Crystal  Case  Theory  Remark  Isotropic ¹⁹⁷Au hyperfine coupling a [MHz]  Axial ¹⁹⁷Au hyperfine coupling b (A∥ = a + 2b) [MHz]
Si  substitutional Au neighboring substitutional Ga (Au_Si–Ga_Si), charge -1, spin 1/2, about Cs symmetry, nucleus: Au with 3 Si at 2.36 to 2.39 Å and 1 Ga at 2.65 Å, part of the defect, 2.39 Å from the atom with the most spin  hybrid DFT (HSE06)  transition-metal guests' couplings missed their lab check; the orbital term is left out, and may be large  -40.7  19.7